First-principles data

Within r2SCAN+rVV10, Ca2SbBr (R-3m, #166) is found to have a G-modulus of 17 GPa and a Young modulus of 42 GPa.